{"formula": "trigonal Nb3TiC2Ge2", "sg": "P3m1", "xc": "r2SCAN", "energy of formation [eV/atom]": -0.69}
{"formula": "orthorhombic CoPd2(0 0 1) surface", "sg": "Immm", "case": "film thickness 8.1 Å", "xc": "BLYP", "remark": "doubtful: it includes the strain energy of another functional's geometry", "surface energy [J/m2]": 1.11}
{"formula": "monoclinic YAlGe2O7", "sg": "C2", "case": "O_i⁰ center, 33-atom supercell, elemental reference states", "xc": "r2SCAN", "defect formation energy [eV]": 1.29}
{"formula": "monoclinic InGa4Al(1 0 0) surface", "sg": "C2/m", "case": "film thickness 10.2 Å", "xc": "PBEsol", "remark": "doubtful", "density of states within about 0.2 eV of the Fermi level [states/eV per atom]": 0.377}